Calculated properties

methylated amorphous SiO2 (a model of SiOCH), with 2.8 Si-CH3 and 1.4 OH per nm², reaction O-H* + SiMe(NMe2)3 → O-SiMe(NMe2)2* + HNMe2 (SiMe(NMe2)3 = tris(dimethylamino)(methyl)silane), 1.45 nm² cell; ωB97M-V//r²SCAN+rVV10 (remark: not checked against measurements; one patch of a glass that a learned potential made; the slab may have a lower form); energy of the adsorbed products relative to the separated reactants -1.61 eV; ΔEr for non-interacting reactants going to non-interacting products -1.20 eV; reaction energy for desorption of the gaseous product 0.41 eV
pristine ruthenium (0001) substrate, O atom (in CO; bonded to C) of reacted W(CO)6 (split into C5O5W (on Ru) and CO (on Ru)), surface coverage 0.99 nm⁻²; RPBE ΔSCF on r²SCAN+rVV10 geometries (remark: its lab check passed, but had no case like this; other products may be lower); O 1s binding energy (referenced to the Fermi level, calibrated to one measured line) 530.32 eV
hydroxylated alpha-phase Al₂O₃ (0001) with 15.3 × 10¹⁴ bridging OH groups per cm², N atom (bonded to 2 C and Zr; accepting an H bond from O; one of 3 alike) of intact adsorbed Zr(NMe2)4, surface coverage 0.73 nm⁻²; r²SCAN ΔSCF on r²SCAN+rVV10 geometries (remark: not checked against measurements); N 1s core-electron binding energy shift (ΔCEBE) from N attached to 2 C and one Zr in gaseous Zr(N(CH3)2)4 -0.91 eV; initial-state contribution to the N 1s core-level shift relative to N bonded to 2 C and Zr in gas-phase Zr(NMe2)4 -0.17 eV; final-state (screening) part of the N 1s shift (relative to N bonded to 2 C and Zr in gaseous Zr(NMe2)4) -0.74 eV
Mg at the Rh Σ11 (113) symmetric tilt GB with [11̄0] tilt axis (fcc), one segregated atom for every 0.84 nm² of boundary; r2SCAN (remark: only its sign was checked against measurements); Δ(2γ_int) per solute atom in the Rice-Wang model, solute in the as-cleaved position (negative = embrittling) -0.63 eV; Δ(2γ_int), solute left at its as-cleaved site -0.12 J/m^2
gaseous InMe2(OSiMe3)⁻, doublet, anion of: dimethyl(trimethylsiloxo)indium; ωB97X-D3(BJ); Hirshfeld spin population on the trimethylsiloxo ligand 0.07
TiO₂ in the rutile structure with Al on 1 of the Ti sites and F on 1 of the O sites in 8 formula units, most stable candidate in the search, (101) layer of P1 symmetry locked in plane to the IrO₂ lattice; HSE06 on r²SCAN+rVV10 geometries (remark: not checked against measurements; for one orientation of the dopants); computed energy gap 3.68 eV
dissociative electron attachment to gas-phase GeH₃Cl yielding Cl⁻ and GeH₃; B2GP-PLYP-D3(BJ)//ωB97X-D3(BJ) (remark: not checked against measurements); minimum energy thermochemically required for the reaction at 0 K 0.57 eV
wurtzite AlN with O on 6.25% of the anion sites and compensating vacancies on 2.08% of the cation sites, stress-free, Al47N45O3 cell; LDA (remark: the same calculation in r2SCAN+rVV10 missed its lab check); k_t² 7.9 %
HfF₄ surface with (100) orientation, reaction Hf* + F* + HI(g) → HfI* + HF(g) at a top Hf atom (originally bonded to 6 F), surface area of 1.52 nm² per cell; HSE06-D3(BJ)//r²SCAN+rVV10 (remark: not checked against measurements); reaction energy for uptake of the ligand 0.22 eV
elementary step MoCl₅* + Si* → MoCl₄* + SiCl* on Mo(111); RPBE//rev-vdW-DF2 (remark: this method puts whole depositions too far uphill); energy of reaction with all species adsorbed separately 0.35 eV
the gas-phase dissociation BF2(OH) → BF(OH) + F; ωB97M-V//ωB97X-D3(BJ) (remark: not checked against measurements); D_0 7.29 eV
Al(C₂H₅)₃Cl on the Al/Rh-terminated (110) surface of RhAl; rev-vdW-DF2 (remark: this method missed its lab check); formation energy ΔEf with respect to solid aluminum and gaseous CH₄, HCl and H₂ 2.01 eV
ruthenium monosilicide [Pm3̄m, No. 221], off-center O on the Ru site; r2SCAN (remark: not checked against measurements); E_f − E_f,min for O sites, Ru-rich limit bounded by zero native defect formation energy 0.00 eV; E_f − E_f,min for O sites, Si-rich limit bounded by zero native defect formation energy 0.00 eV; formation energy relative to the most stable O site, at the midpoint of the chemical potential range 0.00 eV
CO_Se defect in free-standing single-layer 2H-WSe₂; rev-vdW-DF2 (remark: not checked against measurements); formation energy when neutral (from graphite, O2 gas and solid Se) 0.67 eV
gas-phase dissociation SnH3(SMe)⁻ → SnH2(SMe)⁻ + H; ωB97M-V//ωB97X-D3(BJ) (remark: not checked against measurements); dissociation energy at 0 K 1.02 eV
amorphous oxide of Ga and Zn in the atomic ratio 1:2, Ga atom (neighbours O at 1.87, 1.92 and 2.02 Å; H at 1.55 Å; nearest metal Zn at 2.82 Å; 1.55 Å from the defect) at an O vacancy holding one H (charge +1; as H on metal; the missing O was bonded to 2 Ga and 1 Zn; nearest metals Ga at 1.7 Å, Zn at 2.9 Å, Ga at 3.0 Å, Zn at 3.4 Å and Zn at 3.4 Å); HSE06 on r²SCAN geometries (remark: such values missed their lab check; a learned potential made the glass); ⁷¹Ga C_Q -35.9 MHz; quadrupole asymmetry parameter η 0.64
zinc-blende gallium phosphide, gallium-site ruthenium (RuGa), total magnetization (μB): 1 for q = 0, 2 for q = -1; DD-r²SCAN (remark: the spin is unsure; such values missed their lab check); reorganization energy in charge state 0, from the optimized geometry of charge state -1 0.19 eV; electron–phonon coupling strength (Huang–Rhys factor) in charge state 0, from the geometry of charge state -1 9.5; ħΩ (charge 0, 0/-1 configuration coordinate) 18 meV; reorganization energy in charge state -1, from the optimized geometry of charge state 0 0.18 eV; electron–phonon coupling strength (Huang–Rhys factor) in charge state -1, from the geometry of charge state 0 9.2; ħΩ (charge -1, 0/-1 configuration coordinate) 18 meV
dissociation of adsorbed AlH₃Cl into AlH₂Cl* and H* on Al-terminated Al₃Ta(110); harmonic transition-state theory on rev-vdW-DF2 (remark: this method missed its lab check on barriers); log10 kf(200 °C) in s⁻¹ 11.2; log10 kf(300 °C) in s⁻¹ 11.6; log10 kf(400 °C) in s⁻¹ 11.9; log10(k_rev/s⁻¹) at 300 °C, per site at unit coverages 12.2
wurtzite zinc oxide, oxygen-site nitrogen next to oxygen-site nitrogen (NO–NO), minimum-energy configuration at every charge state; DD-r²SCAN (remark: the pair may not be bound; its two charges lie on unlike sites or axes; not checked against measurements); ε(-1/-2) − Ev 2.80 eV; pressure dependence of the (-1/-2) level above EV, d(ET − EV)/dP 8 meV/GPa; pressure coefficient of the depth of the (-1/-2) charge transition level below the conduction band edge 7 meV/GPa
titanium aluminide [P4/mmm, No. 123], S at a vacancy trap on the Ti sublattice, 4 Ti and 8 Al around the sulfur atom; r2SCAN (remark: run without spin, though r2SCAN would give the crystal moments; rough, from a coarse k-mesh); relaxation volume ΔV_rel -1.9 Å3
diamond cubic Si [Fd-3m], Au on Si's site next to B on Si's site, charge +1, C3v symmetry, local vibrational mode: the only one, 2-fold degenerate; r2SCAN; harmonic vibrational frequency shift on substituting ¹⁰B for the defect's ¹¹B 22.0 cm^-1
extra Ru atom in H-free amorphous silicon oxycarbide with 9% C, averaged over the lowest-energy site in each cell; HSE06 on r²SCAN geometries (remark: not checked against measurements; the glass is a bond-switching model); ε(+3/+2) − Ev 0.11 eV; ε(+2/+1) − Ev 1.48 eV; ε(+1/0) − Ev 2.29 eV; ε(0/-1) − Ev 4.28 eV
amorphous In-Ga-Zn-O (In:Ga:Zn = 1:3:6), Zn atom (bonded to 4 O; 2.98 Å from the defect) at an O vacancy (charge +2; the missing O was bonded to 1 In and 2 Zn; nearest metals In at 2.1 Å, Zn at 2.3 Å, Zn at 3.0 Å, Ga at 3.3 Å and Zn at 3.4 Å); r2SCAN (remark: such values missed their lab check; a learned potential made the glass); ⁶⁷Zn quadrupolar coupling constant C_Q 15.6 MHz; quadrupole asymmetry parameter η 0.72
a-InGaZnO₄, Zn atom (neighbours O at 1.87, 1.99, 1.99 and 2.07 Å; nearest metal Ga at 2.93 Å; 2.57 Å from the defect) at interstitial H (charge 0; as H on metal; nearest metals Zn at 2.0 Å, Ga at 2.5 Å, Zn at 2.6 Å, Ga at 2.8 Å and Ga at 3.2 Å); LAK on r²SCAN geometries (remark: a learned potential made the glass; the structure isn't a minimum in HSE06; this form is never the stable one in HSE06); s-orbital spin population in the atom's PAW sphere -0.003 electrons; l = 1 projected spin population in the atom's PAW augmentation sphere -0.003 electrons; nd↑ − nd↓ in the atom's PAW sphere 0.002 electrons
polar orthorhombic (Pca21) ZrO2 with Mg on 3.12% of the cation sites and compensating vacancies on 1.56% of the O sites, clamped to the polar phase's (111) plane at -1% biaxial strain, in its own lowest orientation, one quasi-random Zr31MgO63 cell; PBEsol (remark: not checked against measurements); energy relative to the polar orthorhombic Pca2_1 film 0.0 meV per formula unit
ruthenium aluminide [Pm3̄m, No. 221], molybdenum replacing ruthenium at the fault corresponding to the peak of the [001](110) GSFE curve; RPBE on r²SCAN geometries (remark: not checked against measurements; the straight path's top, though a path that relaxes sideways is lower); segregation energy at the site closest to the fault plane (negative = bound) -0.332 eV
ZrSiO4 [I41/amd], Y on Zr's site, in its lowest form at each charge; HSE06 (remark: the supercell may bias an open shell's anisotropy; not checked against measurements); defect level E(+1/0) − Ev, hydrostatic strain with ΔV/V₀ = -1.5% 0.065 eV; defect level E(+1/0) − Ev, hydrostatic strain with ΔV/V₀ = +1.5% 0.089 eV; defect level E(+1/0) − Ev, (001) biaxial strain of -2% 0.056 eV; defect level E(+1/0) − Ev, (001) biaxial strain of +2% 0.116 eV; Fermi level above EV at which the stable charge state changes between +1 and 0, for the lowest-energy defect orientation at -1% strain under uniaxial stress along [100] 0.073 eV; Fermi level above EV at which the stable charge state changes between +1 and 0, for the lowest-energy defect orientation at +1% strain under uniaxial stress along [100] 0.095 eV
gas-phase reaction ClF3 → ClF2 + F; a collision-limit estimate on ωB97M(2)//PBE0-D3(BJ) (remark: not checked against measurements); log10 of an upper bound on the high-pressure rate constant in s⁻¹ at 200 °C -3.5; log10 of an upper bound on the high-pressure rate constant in s⁻¹ at 300 °C 0.1; log10 of an upper bound on the high-pressure rate constant in s⁻¹ at 400 °C 2.6
polar orthorhombic (Pca21) HfO₂ with Ce on 6.25% of the cation sites, coherently strained (111) film, 0% biaxial, disorder represented by one Hf₃₀Ce₂O₆₄ quasirandom cell, single ferroelectric domain, 1-axis long, 3-axis parallel to the fluorite-referenced polarization; r2SCAN (remark: not checked against measurements); second-order elastic constant C44 93 GPa; second-order elastic constant C55 87 GPa; second-order elastic constant C66 128 GPa
amorphous In-Ga-Zn oxide (In:Ga:Zn = 3:1:1), O atom (bonded to 1 In and 3 Zn; 3.78 Å from the defect) at an O vacancy (charge 0; the missing O was bonded to 2 In and 1 Zn; nearest metals In at 1.7 Å, Zn at 1.8 Å, In at 1.9 Å, In at 3.3 Å and Zn at 3.3 Å); HSE06 on r²SCAN geometries (remark: such values missed their lab check; a learned potential made the glass; it may ionize in a larger cell; includes a lasting rearrangement of the glass; the sign means little, as η is near 1); ¹⁷O C_Q 2.61 MHz
Ni vacancy on Al/Ni-terminated D513 Ni2Al3(01-11), bulk-truncated surface, most stable termination; RPBE + transition-state theory with r²SCAN vibrations (remark: the same calculation in r2SCAN missed its lab check on pure metals' adatoms; this ideal face wouldn't be stable in equilibrium); log10 of the [100]-direction defect diffusion coefficient in cm²/s at 300 °C -17.3; log10 of the surface diffusion coefficient for mass transport times layer thickness, δD_s in cm³/s, at 100 °C along [100] for the stoichiometric crystal -36.4; log10 of the surface diffusion coefficient for mass transport times layer thickness, δD_s in cm³/s, at 300 °C along [100] for the stoichiometric crystal -26.9; log10 of the surface diffusion coefficient for mass transport times layer thickness, δD_s in cm³/s, at 400 °C along [100] for the stoichiometric crystal -24.3
V_O near the a-HfO₂/1L-MoS₂ interface, 3.1 Å into the amorphous HfO2 from interface 1, total charge +1, reaction: H in the O vacancy → the vacancy + H on a nearby anion; r²SCAN+rVV10 + harmonic transition-state theory (remark: one path at one site in one model; the products have a lower arrangement; only H's modes are counted; no tunnelling; not checked against measurements); KIE (kH/kD) of the reverse reaction at 125 °C 4.0; KIE (kH/kD) of the reverse reaction at 400 °C 2.5